DFT results

monoclinic La17GdCu6O36 (C2/m) by r2SCAN+U => formation energy -3.02 eV atom⁻¹
tetragonal Rb2MgHfO2F4 (P4/mmm) by r2SCAN => formation energy -3.42 eV atom⁻¹